fluorinated wurtzite ZnO(101̄0) with 11.9 F per nm², Si atom (bonded to N and 3 C) of intact adsorbed SiMe3(NMe2), coverage 0.75 × 10¹⁴ cm⁻² by PBEsol ΔSCF on r²SCAN+rVV10 geometries (remark: its lab check passed, but had no case like this; the surface is metastable, as it has a lower form; a bond of the surface opens) -> Si 2p3/2 core-level binding energy (CLBE, from the surface's pre-adsorption vacuum level, aligned to one measured peak) 107.17 eV
wurtzite AlN with Y on 33.3% of the cation sites, (0001) film at 0% biaxial strain, one quasi-random Al32Y16N48 cell, uniform polarization reversal through the layered hexagonal structure by DFT (r2SCAN) (remark: not checked against measurements) -> activation barrier for ferroelectric switching 333.4 meV per formula unit, energy difference between the reversed and initial states at fixed dopant positions 1.3 meV per formula unit